First-principles data

| crystal | symmetry | system | theory | remark | shortest Re–Se separation, defect charge +1 [Å] | off-center distance of the Re dopant, charge state +1 [Å] | shortest Re–Ge separation, defect charge 0 [Å] | off-center distance of the Re dopant, charge state 0 [Å] | shortest Re–Ge separation, defect charge -1 [Å] | off-center distance of the Re dopant, charge state -1 [Å] |
|---|---|---|---|---|---|---|---|---|---|---|
| alpha-GeSe | Pnma, no. 62 | Re<sub>Ge</sub> defect | HSE | this charge state isn't settled | 2.51 | 0.92 | 2.51 | 1.01 | 2.47 | 1.00 |